DFT results

crystal & space group & system & functional & remark & result \\
\hline
FeCo$_3$Pd$_3$ (010) & #44 & film thickness 8.9 Å & PBEsol & - & DOS near E$_F$ (about ±0.2 eV) 1.122 states/eV per atom; spin polarisation near the Fermi level -68.84 %; largest on-site spin moment 2.997 Bohr magnetons \\
Ga$_2$GeS & #122 & - & PBE0 & - & theoretical largest E$_g$ near the Fermi energy 2.114 eV; theoretical energy gap between occupied and unoccupied states 2.114 eV \\
TiSbSe4 & C2/m & sheet, 3 layers & HSE06+D3(BJ) & - & theoretical energy gap 0.00 eV \\
Cu$_8$Al & - & (100)-oriented film, slab thickness ca. 8 Å, Miller indices {110} referred to the underlying cubic lattice & PBEsol & - & length of lattice vector a 3.617 Å; lattice constant b 7.601 Å; average nearest-neighbor distance 2.469 Å; separation of the outermost nuclei along the surface normal 6.150 Å \\
MgLaZn$_2$In (100) & #119 & film thickness 4.4 Å & HSE06 & - & theoretical energy gap 0.00 eV \\
Y$_5$Te (110) & #123 & film thickness 13.4 Å & PBEsol & - & E$_{vac}$ − E$_F$ 3.02 eV \\
Ru2CuAl3 & P4/nmm & - & SevenNet-l3i5 (machine-learned potential) & - & formation energy -0.59 eV per atom \\
Cs$_2$InCrI$_6$ (110) & #225 & film thickness 12.5 Å & HSE06 & not the ground state & surface formation energy 0.11 J/m^2 \\
NbMnAu$_2$ & #123 & V$_\text{Au}^{0}$, 32-site supercell & PBEsol & - & mean outward relaxation of the nearest neighbours around the defect -0.045 Å; largest host-atom relaxation distance 0.053 Å \\
MgSc$_2$HfN$_4$ & #10 & V$_\text{Mg}^{0}$, 32-site supercell & r²SCAN & - & mean outward relaxation of the nearest neighbours around the defect 0.098 Å; largest host-atom relaxation distance 0.113 Å \\
Pb$_2$Ti$_4$O$_9$ClF & #8 & - & AM05+U & - & volume 13.9 Å3/atom \\
TiNb$_2$WC$_2$ & #6 & Si$_\text{C}$ (next to 5 Nb and 1 Ti), 1 out of 8 & vdW-DF3-opt2 & - & DOS near E$_F$ (about ±0.4 eV) 0.560 states/eV per atom \\
Ti$_4$MnIr & - & (110)-oriented film, approximately 8 Å thick, with Cu on the outermost Ir sites & HISS & - & E$_{vac}$ − E$_F$ 4.21 eV \\
BaSc2ZrO6 & Pmn21 & La substituting for Ba, 1 in 4 & r2SCAN+rVV10 & doubtful: it includes the strain energy of another functional's geometry & substitution energy E$_{sub}$ 0.26 eV \\
K3OBr & P4/mbm & (100) surface, 14.5 Å film & r²SCAN & - & theoretical energy gap 0.91 eV \\
SrAu2ZnGa & I-4m2 & (100) surface, 12.9 Å film & PET-OMat-S (machine-learned potential) & - & surface formation energy 0.69 J/m^2 \\
Cr$_2$Pd$_3$Pt$_3$ & #69 & - & MACE-MPA-0 (machine-learned potential) & - & VRH shear modulus G 90.48 GPa; E$_{Hill}$ 236.1 GPa; frequency of the highest optical mode at Γ in the computed cell 230.9 cm^-1; ΔE$_{mix}$ vs. Pm$\bar{3}$m CrPt$_3$ and Pm$\bar{3}$m CrPd$_3$ -19.05 meV atom⁻¹; Poisson's ratio (Hill) 0.305; longitudinal wave velocity of the polycrystalline aggregate 4.817 km s⁻¹ \\
Ta$_2$VPd$_9$ & #123 & - & r²SCAN & not the ground state & spin polarisation near the Fermi level 26.83 %; largest on-site spin moment 2.426 Bohr magnetons \\
Ti$_3$WCo$_2$ & #123 & V$_\text{Co}^{0}$, 24-site supercell & r2SCAN+rVV10 & - & DOS near E$_F$ (about ±0.4 eV) 0.871 states/eV per atom \\
Ta$_2$NiGe (010) & #11 & film thickness 7.2 Å & HSE06 & - & theoretical energy gap 0.00 eV \\
ordered Hg$_{0.5}$Zn$_{0.5}$S$_{0.75}$Te$_{0.25}$ & #6 & Br$_\text{S}$ (site 3 of 6), 1 out of 12 & HSE06 & - & substitution energy E$_{sub}$ 0.59 eV \\
Ti$_8$C$_5$ & #166 & Zr$_\text{Ti}$ (4-fold site), 12.5% Zr doping & r²SCAN & - & length of lattice vector a 6.212 Å; length of lattice vector c 15.11 Å; average distance from the impurity site to the 4 nearest atoms 2.272 Å; relative variation of the volume per atom 4.054 % \\
Cs2Cd2SPo2 & C2/m & (010) surface, 9.4 Å film & r2SCAN+rVV10 & - & ionization energy 4.77 eV \\
MoReS$_2$Te$_2$ & #156 & Nb$_\text{Re}$ (site 1 of 2), 1 out of 6 & rVV10 & - & DOS near E$_F$ (about ±0.4 eV) 0.449 states/eV per atom \\
Ti$_2$Co$_3$Ge & #194 & - & r2SCAN+SOC & - & DOS near E$_F$ (about ±0.4 eV) 1.041 states/eV per atom \\
ordered PbSnTe$_{1.5}$S$_{0.5}$ & #123 & - & MS1 & - & formation energy -0.26 eV per atom \\
VW2 & I4/mmm & (001) surface, 9.2 Å film & HSE06 & - & DOS near E$_F$ (about ±0.2 eV) 1.089 states/eV per atom \\
Ir$_5$Co$_4$ (110) & #139 & film thickness 11.0 Å & SOGGA & not the ground state; doubtful: it includes the strain energy of another functional's geometry & surface formation energy 3.34 J/m^2 \\
Ti$_5$Ru & #123 & - & PBEsol & - & formation energy -0.22 eV per atom \\
Sr$_2$PbS$_3$ & #15 & - & LDA & - & volume 25.6 Å3/atom \\
ZrV$_2$Ge$_2$ & #127 & - & PBEsol & - & DOS near E$_F$ (about ±0.4 eV) 0.720 states/eV per atom \\
TaW & #2 & N$_\text{i}^{0}$, 32-atom cell, W-rich growth conditions & vdW-DF & doubtful: it includes the strain energy of another functional's geometry & formation energy -1.47 eV \\